Simulation summary

formula; space group; case; theory; Gutzwiller mass enhancement m*/m; γ per f.u. (Gutzwiller) [mJ/(mol K²)]; RMS local magnetic moment along one axis on the most magnetic site (Gutzwiller approximation) [μ_B]
V3In2C; P4132; bands: pbesol; PBEsol+Gutzwiller; 1.15; 11.3; 1.77